{"compound": "Pr3AlN (praseodymium aluminum nitride)", "space_group": "Pm-3m", "method": "r2SCAN+rVV10", "imaginary part of the dielectric constant due to interband transitions at 3 eV": 11, "imaginary part of the dielectric constant due to interband transitions at 5 eV": 5.7}